Simulation summary

PET-OMAD-S (machine-learned potential) gives monoclinic Ga₃In₃P₂Sb₄ (Cm, #8) a Debye temperature (elastic) of 226.8 K.
DFT (r2SCAN) predicts that Ta3Rh (Cmcm) has a Debye temperature (elastic) of 298.4 K.
DFT (r2SCAN) gives monoclinic Sr₂Bi₂O₇ (C2/m, #12) a Debye temperature (elastic) of 224.5 K.
DFT (PBEsol) predicts that tetragonal ZrWO₄ (I4₁/amd, #141) has a Debye temperature (elastic) of 502.3 K.